gaseous MoMeCl2, name: dichloro(methyl)molybdenum
functional: ωB97M-V without VV10//ωB97X-D3(BJ)
μ: 2.13 D

pair of neutral F and As atoms in vacuum, lowest electronic state located, positive if the negative end points away from As
functional: scalar-relativistic r2SCAN
electric dipole moment μ(r = 0.45 Å): 0.98 D
electric dipole moment μ(r = 0.5 Å): -0.36 D
electric dipole moment μ(r = 0.6 Å): -4.06 D
electric dipole moment μ(r = 0.7 Å): -3.72 D
electric dipole moment μ(r = 0.8 Å): -3.44 D
electric dipole moment μ(r = 0.9 Å): -3.07 D

gaseous BH2(SMe), name: (methanethiolato)borane
functional: ωB97M-V without VV10//ωB97X-D3(BJ)
μ: 1.67 D

gaseous RuH(dmbd)Cl(CO)2, dmbd: 2,3-dimethylbutadiene
functional: ωB97X-D3(BJ)
remark: a species has a lower, rearranged form
dipole moment μ: 6.65 D